Calculated properties

Calculations on the gas-phase dissociative ionization e⁻ + BH(NMe2)2 → BH(NMe2) + NMe2⁺ (rearranged) + 2 e⁻ with CCSD(T)//ωB97X-D3(BJ) (remark: not checked against measurements) yield a reaction threshold energy from thermochemistry at 0 K of 10.55 eV.